{"compound": "TlMnAsI6", "space_group": "P312, #149", "system": "neutral Mn_i, periodic cell with 27 atoms", "method": "PBE0", "theoretical maximum gap around the Fermi energy [eV]": 2.675, "theoretical occupied-unoccupied gap [eV]": 2.675, "M_tot per cell [μB]": 20, "highest spin moment of any atom [μB]": 4.537}
{"compound": "NbTaMo7", "space_group": "Fmm2, #42", "method": "r2SCAN+D3(BJ)", "density of states within about 0.4 eV of the Fermi energy [states/eV per atom]": 0.493, "E_mix (ref. NbMo8 and NbTa8, both I4/mmm) [meV atom⁻¹]": -47.24}